DFT results

rev-vdW-DF2 predicts that SiClI3 on Si-terminated TaSi2(10-12) has a d_min(I–Ta), adsorbate I to surface Ta of 3.05 Å, a d_min(I–Si), adsorbate I to surface Si of 3.11 Å, a Cl–Si bond length in the adsorbate of 2.06 Å and a maximum Si-I bond length within the adsorbate of 2.56 Å.